| Crystal | Symmetry | Method | Remark | ΔH_mix relative to BaGa3Si (I4mm) and BaAl3Si (I4mm) [meV/atom] |
|---|---|---|---|---|
| BaAlGa2Si | I4mm | MS2 | doubtful: it includes the strain energy of another functional's geometry | 14.38 |
| BaAl2GaSi | I4mm | MS2 | doubtful: it includes the strain energy of another functional's geometry | 0.237 |